First-principles data

Formula & System & Functional & Remark & ΔE$_{a}$,app (covered − clean), with gas-phase reference states [eV] \\
\hline
the reaction Ni(CH2CHCH2)(Cp)* → Ni(Cp)* + CH2CHCH2* on Al/Ni-terminated NiAl(110) precovered with 22.4 Ni per nm² & 0.94 nm² cell & r2SCAN+rVV10//rev-vdW-DF2 & the same calculation in rev-vdW-DF2 missed its lab check on clean surfaces' barriers; the surface itself rearranges; may include the slab's own magnetism; the layer rearranges into a higher form than its reference, and a lower one may exist; only an estimate, as no saddle converged; it binds differently on the clean surface; the clean surface's value is doubtful & -3.67 \\
SiH$_{3}$Cl(ads) → SiH$_{3}$(ads) + Cl(ads) on Si-terminated TaSi$_{2}$(10$\bar{1}$2), N(CH$_{3}$)$_{2}$-precovered at 3.9 nm⁻² & 1.53 nm² cell & rev-vdW-DF2 & this method missed its lab check on clean surfaces' barriers; the layer rearranges into a higher form than its reference, and a lower one may exist; it binds differently on the clean surface & 1.35 \\
reaction MoO2(acac)2* → MoO(acac)2* + O* on Mo(321) precovered with 1.2 acac per nm² & 1.67 nm² cell, acac: acetylacetonate & rev-vdW-DF2 & this method missed its lab check on clean surfaces' barriers; the saddle has no imaginary mode on a rigid slab; the clean surface was searched harder than the layer; it binds differently on the clean surface & 0.90 \\
reaction Ru(CH3)Cp(CO)2* → Ru(CH2)Cp(CO)2* + H* on Ru(0001) precovered with 6.3 CH3 per nm² & 1.59 nm² cell & optB88-vdW//rev-vdW-DF2 & the same calculation in rev-vdW-DF2 missed its lab check on clean surfaces' barriers; the barrier may be too high, as the path starts above the reactants' lowest state; the layer rearranges into a higher form than its reference, and a lower one may exist; the search may have missed a lower arrangement of the layer & 1.53 \\
the reaction SiHCl3* → SiHCl2* + Cl* on Ru/Si-terminated CsCl-type RuSi(110) precovered with 16.5 Ru per nm² & 0.97 nm² cell & optB88-vdW//rev-vdW-DF2 & the same calculation in rev-vdW-DF2 missed its lab check on clean surfaces' barriers; the program warned about an electronic state; the saddle is mainly another motion than the bond's breaking; the clean surface's value is doubtful; further bonds break past the saddle & -0.88 \\
elementary step CH$_{3}$CH$_{2}$I(ad) → C$_{2}$H$_{5}$(ad) + I(ad) on acac-modified Rh(111) (ligand density 1.9 nm⁻²) & 1.57 nm² cell, acac: acetylacetonate & RPBE//rev-vdW-DF2 & the clean surface's cell may differ in width & 0.66 \\
reaction Si2H6* → 2 SiH3* on Si-terminated PtSi(011) (axes b < a < c) precovered with 17.7 Pt per nm² & 1.58 nm² cell & optB88-vdW//rev-vdW-DF2 & the same calculation in rev-vdW-DF2 missed its lab check on clean surfaces' barriers; only an estimate, as no saddle converged; a reactant or product has no intact minimum; it binds differently on the clean surface & -0.46 \\
reaction Co(acac)3* → Co(CH3C(O)CHC(CH2)O)(acac)2* + H* on Si-terminated CoSi2(111) precovered with 4.0 CH3 per nm² & 1.49 nm² cell, acac: acetylacetonate & RPBE//rev-vdW-DF2 & it binds differently on the clean surface & 0.06 \\
splitting of surface-bound SiH$_{3}$N(CH$_{3}$)$_{2}$ into adsorbed SiH$_{2}$N(CH$_{3}$)$_{2}$ and one hydrogen adatom on the silicon-terminated (10$\bar{1}$2) face of NbSi$_{2}$ precovered with 6.5 bromine atoms per square nanometer & 1.53 nm² cell & optB88-vdW//rev-vdW-DF2 & the same calculation in rev-vdW-DF2 missed its lab check on clean surfaces' barriers; the surface itself rearranges; the layer rearranges into a higher form than its reference, and a lower one may exist; getting through the layer probably has a higher barrier; it binds differently on the clean surface & 1.59 \\
reaction AlH3(N(CH3)3)* → AlH3* + N(CH3)3* on Al-terminated θ-CuAl2(001) precovered with 0.5 iPr-amd per nm² & 1.83 nm² cell, iPr-amd: N,N'-diisopropylacetamidinate & rev-vdW-DF2 & this method missed its lab check on clean surfaces' barriers; only an estimate, as no saddle converged; the clean surface's cell may differ in width & 0.01 \\
the reaction Ti(N(CH3)2)2Cl2* → Ti(N(CH3)2)Cl2* + N(CH3)2* on Al-terminated Al3Ti(110) precovered with 17.9 Ti per nm² & 1.4 nm² cell & rev-vdW-DF2 & this method missed its lab check on clean surfaces' barriers; the surface itself rearranges; the program warned about an electronic state & -4.10 \\
reaction SiH3Cl* → SiH3* + Cl* on Si-terminated tetragonal MoSi2(112) precovered with 3.6 (Cp) per nm² & 1.65 nm² cell & rev-vdW-DF2 & this method missed its lab check on clean surfaces' barriers; the barrier may be too high, as the path starts above the reactants' lowest state; the layer rearranges into a higher form than its reference, and a lower one may exist; the search may have missed a lower arrangement of the layer; the clean surface's cell may differ in width & 0.94 \\